DFT results

- monoclinic BaIrCl6 (space group C2/c): r2SCAN+rVV10 minimum Ir–Cl interatomic distance 2.30 Å, minimum Ba–Cl interatomic distance 3.16 Å
- AuS (space group C2/c): r2SCAN meta-GGA volume-normalised absorption cross-section of a small spherical particle in water over 400–700 nm 18 μm²/μm³, volume-normalised absorption cross-section of a small spherical particle in water over 700–1350 nm 2.3 μm²/μm³